Calculated properties

Task: estimate the r2SCAN meta-GGA result for Ag2CdGeS4 (space group No. 33) (remark: signs depend on the cell's orientation).
Answer: linear electro-optic coefficient r33 4.11 pm/V, linear electro-optic coefficient r13 -2.29 pm/V, linear electro-optic coefficient r23 -1.91 pm/V, linear electro-optic coefficient r51 -1.91 pm/V and linear electro-optic coefficient r42 -1.61 pm/V

Q: What does r²SCAN+rVV10 give for Ba6SeS5 (space group No. 12)?
A: The √⟨u²⟩ per Cartesian component for Ba at 298 K is 0.101 Å, the √⟨u²⟩ per Cartesian component for Se at 298 K is 0.104 Å and the √⟨u²⟩ per Cartesian component for S at 298 K is 0.107 Å.

Q: What does r²SCAN with spin–orbit coupling give for electrons in SrMgZnF6 (space group P-31c)?
A: The Seebeck coefficient at 600 K and a carrier concentration of 1e+18 cm⁻³ is -504 μV K⁻¹, the Seebeck coefficient at 600 K and a carrier concentration of 1e+19 cm⁻³ is -309 μV K⁻¹ and the Seebeck coefficient at 600 K and a carrier concentration of 1e+20 cm⁻³ is -136 μV K⁻¹.

Task: estimate the r²SCAN with spin–orbit coupling result for ordered Hg0.5Zn0.5Se (space group No. 122) (remark: The undoped crystal's own electrons and holes change the coefficient by 10 μV/K or more up to 10¹⁸ per cm³ at 600 K and up to 10¹⁹ at 900 K, and the second set's often at heavier doping and lower temperature too. Those values, of which some even have their sign reversed, hang on the gap, and on giving electrons and holes the same relaxation time. r2SCAN usually makes a gap too narrow. HSE06 gives these bands a gap of 0.92 eV).
Answer: intrinsic Saa(300 K) -563 μV K⁻¹, intrinsic Saa(600 K) -273 μV K⁻¹, intrinsic Saa(900 K) -181 μV K⁻¹, Sc (undoped, 300 K) -548 μV K⁻¹, Sc (undoped, 600 K) -266 μV K⁻¹ and Sc (undoped, 900 K) -173 μV K⁻¹

Q: What does r²SCAN with spin–orbit coupling give for p-type transport in calcium magnesium oxide Ca3MgO4 (space group No. 65)?
A: The Seebeck coefficient at 600 K and a carrier concentration of 1e+18 cm⁻³ is 753 μV K⁻¹, the Seebeck coefficient at 600 K and a carrier concentration of 1e+19 cm⁻³ is 555 μV K⁻¹, the Seebeck coefficient at 600 K and a carrier concentration of 1e+20 cm⁻³ is 359 μV K⁻¹ and the Seebeck coefficient at 600 K and a carrier concentration of 1e+21 cm⁻³ is 179 μV K⁻¹.

Task: estimate the HSE06 hybrid DFT result for the XPS B 1s signal of Y2B3C2 (space group No. 65).
Answer: EB referred to the Fermi level 187.74 eV

Q: What does r2SCAN meta-GGA give for Gd(OH)2Cl (space group No. 11)?
A: The mean Gd on-site force constant is 203 N/m, the mean O on-site force constant is 376 N/m, the mean H on-site force constant is 279 N/m and the mean Cl on-site force constant is 58 N/m.

Task: estimate the r²SCAN+rVV10 result for PtSeS (space group No. 11) (at 300 K).
Answer: lattice contribution to the thermal conductivity along a within one grain of size 100 nm 1.3 W/m-K, intragranular κ_lat along the b axis (grain size 100 nm) 31 W/m-K and intragranular κ_lat along the c axis (grain size 100 nm) 28 W/m-K